Simulation summary

Q: What does SevenNet-l3i5 (machine-learned potential) give for half-Heusler NiTiSi?
A: The longitudinal speed of sound in a polycrystal is 7.093 km/s, the transverse speed of sound in a polycrystal is 3.251 km/s and the elastic Debye temperature is 449.3 K.

Q: What does DFT (PBEsol) give for cubic ordered ThAs0.25P0.75 in Im-3m?
A: The longitudinal speed of sound in a polycrystal is 4.174 km/s, the transverse speed of sound in a polycrystal is 2.207 km/s and the elastic Debye temperature is 261.9 K.

Q: What does PET-OMAD-S (machine-learned potential) give for cubic ordered Sn0.25Si0.75C in P-43m?
A: The longitudinal speed of sound in a polycrystal is 9.238 km/s, the transverse speed of sound in a polycrystal is 5.673 km/s and the elastic Debye temperature is 824.1 K.

Task: estimate the DFT (PBEsol) result for MnZnSe2 in P-3m1.
Answer: longitudinal speed of sound in a polycrystal 3.931 km/s, transverse speed of sound in a polycrystal 1.769 km/s and elastic Debye temperature 223.9 K

Q: What does PBE+D3(BJ) give for Cd2Bi2O4BrCl in Pm?
A: The longitudinal speed of sound in a polycrystal is 3.138 km/s, the transverse speed of sound in a polycrystal is 1.598 km/s and the elastic Debye temperature is 197.4 K.

Q: What does DFT (PBE) give for Sc2AlGaN4 in Cm?
A: The longitudinal speed of sound in a polycrystal is 8.654 km/s, the transverse speed of sound in a polycrystal is 5.042 km/s and the elastic Debye temperature is 762.2 K.

Task: estimate the r2SCAN+D3(BJ) result for zinc-blende CdSe in F-43m.
Answer: longitudinal speed of sound in a polycrystal 3.638 km/s, transverse speed of sound in a polycrystal 1.623 km/s and elastic Debye temperature 179.0 K
Experimentally, CdSe (P63mc) has a longitudinal speed of sound of 3.86 km/s (single crystal, 300 K, piezoelectrically active mode), a transverse speed of sound of 1.59 km/s and a Debye temperature of 181 K.

Task: estimate the DFT (PBE) result for triclinic Al2GaInY2N6 in P1.
Answer: longitudinal speed of sound in a polycrystal 6.688 km/s, transverse speed of sound in a polycrystal 3.422 km/s and elastic Debye temperature 475.4 K

Task: estimate the PET-OMAD-S (machine-learned potential) result for c-Si.
Answer: longitudinal speed of sound in a polycrystal 8.176 km/s, transverse speed of sound in a polycrystal 4.671 km/s and elastic Debye temperature 568.8 K
Measurements on it find a longitudinal speed of sound of 9.04 km/s, a transverse speed of sound of 5.34 km/s and a Debye temperature of 636 K (calorimetric, near 0 K, from T^3 law).

Q: What does PET-OMAD-S (machine-learned potential) give for B1 SrSe?
A: The longitudinal speed of sound in a polycrystal is 4.045 km/s, the transverse speed of sound in a polycrystal is 2.396 km/s and the elastic Debye temperature is 254.9 K.

Task: estimate the DFT (PBEsol) result for Mg6TeSe5 in P31m.
Answer: longitudinal speed of sound in a polycrystal 4.348 km/s, transverse speed of sound in a polycrystal 2.019 km/s and elastic Debye temperature 225.1 K

Q: What does r2SCAN meta-GGA give for orthorhombic Zn2CdMgO4 in Amm2?
A: The longitudinal speed of sound in a polycrystal is 5.511 km/s, the transverse speed of sound in a polycrystal is 2.361 km/s and the elastic Debye temperature is 334.3 K.

Q: What does PBEsol+D3(BJ) give for Ca4Te3Se in Pm-3m?
A: The longitudinal speed of sound in a polycrystal is 4.468 km/s, the transverse speed of sound in a polycrystal is 2.612 km/s and the elastic Debye temperature is 281.9 K.

Task: estimate the DFT (PBEsol) result for monoclinic Zn2Mg4S3Te3 in Cm.
Answer: longitudinal speed of sound in a polycrystal 4.338 km/s, transverse speed of sound in a polycrystal 2.121 km/s and elastic Debye temperature 239.1 K

Q: What does PET-OMAD-S (machine-learned potential) give for SnSi4Ge4C in Cm?
A: The longitudinal speed of sound in a polycrystal is 5.619 km/s, the transverse speed of sound in a polycrystal is 3.152 km/s and the elastic Debye temperature is 388.1 K.

Q: What does DFT (PBEsol) give for Ba2SeSO6 in Pm?
A: The longitudinal speed of sound in a polycrystal is 4.280 km/s, the transverse speed of sound in a polycrystal is 2.378 km/s and the elastic Debye temperature is 310.0 K.